Computed values

compound & symmetry & system & functional & remark & Seebeck coefficient at 300 K (doping 1e+18 per cm³) [μV/K] & Seebeck coefficient at 300 K (doping 1e+19 per cm³) [μV/K] & Seebeck coefficient at 300 K (doping 1e+20 per cm³) [μV/K] & Seebeck coefficient at 300 K (doping 1e+21 per cm³) [μV/K] \\
\hline
HfTi$_{3}$O$_{8}$ & #2 & valence-band holes & r²SCAN + SOC & - & 656 & 458 & 272 & 120 \\
O1-nickel dioxide & #164 & negative charge carriers (e⁻) & HSE06 + SOC & - & -634 & -436 & -243 & -87 \\
KCu$_{3}$Te$_{2}$ & #12 & valence-band holes & r²SCAN + SOC & The undoped crystal's own electrons and holes change the coefficient by 10 μV/K or more up to 10¹⁸ per cm³ at 900 K, and the second set's often at heavier doping and lower temperature too. Those values hang on the gap, and on giving electrons and holes the same relaxation time. r2SCAN usually makes a gap too narrow. HSE06 gives these bands a gap of 1.28 eV & 520 & 324 & 138 & 32 \\
MgZn7Se8 & F-43m & holes & HSE06 + SOC & - & 507 & 311 & 136 & 47 \\